First-principles data

Ru$_{2}$Ga$_{13}$ (space group P$\bar{1}$); r2SCAN; mean Bader charge (Ru) -0.78 e; mean Bader charge (Ga) 0.12 e
Co$_{2}$P$_{2}$O$_{7}$·2H$_{2}$O (space group P2$_{1}$/c); r2SCAN+U; mean Bader charge (Co) 1.50 e; mean Bader charge (H) 0.63 e; mean Bader charge (P) 3.87 e; mean Bader charge (O) -1.47 e